Calculations on PtPdNa4As4 [C2/m, no. 12] with PBEsol (remark: doubtful: it includes the strain energy of another functional's geometry) yield an energy of mixing from Na2PdAs2 and Na2PtAs2 in the Cmcm structure of 3.436 meV/atom.